We ran r2SCAN on r2SCAN+rVV10 geometries on a surface Ga atom (bonded to 3 O, and to O of the adsorbate; 0.2 Å below the adsorbate-free surface's top heavy atom) beside intact adsorbed hexafluoroacetylacetone (enol) on bare β-Ga2O3(010) (coverage 0.73 per nm²) (remark: the surface is metastable, as it has a lower form; at best metastable, as a reacted form is lower; a bond of the surface opens) and found that its ground-state Bader charge of Ga is 1.87 e and its Ga Bader charge (core-hole state, incl. hole charge) is 2.26 e.